compound; space group; system; functional; remark; result
CrRh3; Pm-3m; -2% biaxial strain in the (001) plane; DFT (LDA); -; net magnetization 0.26 μB/atom
Au1 W3; Pm-3n, cubic; -1.6% uniaxial deformation along [111]; hybrid DFT (HSE06); doubtful; "electronic density of states near the Fermi level (within about 0.2 eV) 0.576 states/eV per atom; total energy per atom referenced to zero strain -1.854 meV per atom"
Ta2Pt3; P3m1; at 12 GPa; DFT (r2SCAN); -; atomic volume 15.6 Å^3/atom
Cu4 Mg3 Sn1; I4/mmm, tetragonal; -; SOGGA; -; atomic volume 15.2 Å^3/atom